| Crystal | System | Functional | Remark | Result |
|---|---|---|---|---|
| amorphous InGaZnO₄ generated with a cooling rate of 270 K/ps | O atom (bonded to 1 In and 2 Ga; 3.42 Å from the defect) at an O vacancy (charge 0; the missing O was bonded to 1 In, 1 Ga and 2 Zn; nearest metals Ga at 1.5 Å, Zn at 1.8 Å, In at 2.3 Å, Zn at 2.6 Å and Ga at 3.4 Å) | DFT (r2SCAN) | such values missed their lab check; a learned potential made the glass; the structure isn't a minimum in HSE06; includes a lasting rearrangement of the glass | ¹⁷O quadrupole coupling C_Q (eQV_zz/h) 5.08 MHz; quadrupolar asymmetry parameter ηQ 0.78 |
| amorphous SiO₂ with 4.1×10¹⁴ OH/cm² | reaction O-H* + O-SiHCl2* → (O)2SiHCl* + HCl (later ligand exchange; following O-H* + SiHCl3 → O-SiHCl2* + HCl; the grafted Si is bonded to one O of the surface), periodic surface cell, 1.45 nm² | transition-state theory on RPBE//r2SCAN+rVV10 | r2SCAN+rVV10 missed its lab check on barriers; one patch of a glass that a learned potential made | log₁₀ of the first-order rate constant for barrier crossing at 100 °C, in s⁻¹ -3.4; log₁₀ of the first-order rate constant for barrier crossing at 200 °C, in s⁻¹ -0.3; log₁₀ of the first-order rate constant for barrier crossing at 300 °C, in s⁻¹ 1.8; log₁₀ of the first-order rate constant for barrier crossing at 400 °C, in s⁻¹ 3.2 |